Within HSE06, trigonal V₂HfSiC₄ (P3m1, #156) is found to have an elastic constant C33 of 314.7 GPa, an elastic constant C44 of 8.07 GPa and a ν_H of 0.416. Within PBEsol, trigonal CaSrNCl (P3̄m1, #164) is found to have an elastic constant C33 of 109.8 GPa, an elastic constant C44 of 28.93 GPa, a ν_H of 0.251, a longitudinal sound speed in the polycrystalline material of 5.374 km/s, a S-wave velocity of the polycrystalline material of 3.099 km/s and a Θ_D (elastic) of 375.1 K. rhombohedral sodium hexafluoroantimonate(V) (R3̄, #148) was studied in PBEsol, where its elastic constant C33 equals 21.28 GPa, its elastic constant C44 equals 13.92 GPa, its ν_H equals 0.075, its longitudinal sound speed in the polycrystalline material equals 2.185 km/s, its S-wave velocity of the polycrystalline material equals 1.481 km/s and its Θ_D (elastic) equals 190.4 K. tetragonal PtBaN (P4₂/mmc, #131) was studied in PBEsol, where its elastic constant C33 equals 124.8 GPa, its elastic constant C44 equals 33.44 GPa, its ν_H equals 0.310, its longitudinal sound speed in the polycrystalline material equals 4.180 km/s, its S-wave velocity of the polycrystalline material equals 2.195 km/s and its Θ_D (elastic) equals 267.5 K. Within PBEsol, BaPtZn2Si (I4mm) is found to have an elastic constant C33 of 127.8 GPa, an elastic constant C44 of 38.97 GPa, a ν_H of 0.330, a longitudinal sound speed in the polycrystalline material of 3.845 km/s, a S-wave velocity of the polycrystalline material of 1.938 km/s and a Θ_D (elastic) of 238.4 K. tetragonal Au₃PdSc₂ (P4mm, #99) was studied in PBEsol, where its elastic constant C33 equals 247.4 GPa, its elastic constant C44 equals 59.93 GPa and its ν_H equals 0.331. Within HSE06, tetragonal Al₄W₂La (I4/mmm, #139) is found to have an elastic constant C33 of 345.5 GPa, an elastic constant C44 of 65.80 GPa, a ν_H of 0.248, a longitudinal sound speed in the polycrystalline material of 5.655 km/s, a S-wave velocity of the polycrystalline material of 3.276 km/s and a Θ_D (elastic) of 413.9 K. YPt5Al2 (I4/mmm) was studied in PBEsol, where its elastic constant C33 equals 266.1 GPa, its elastic constant C44 equals 94.16 GPa, its ν_H equals 0.325, its longitudinal sound speed in the polycrystalline material equals 4.480 km/s, its S-wave velocity of the polycrystalline material equals 2.280 km/s and its Θ_D (elastic) equals 305.0 K.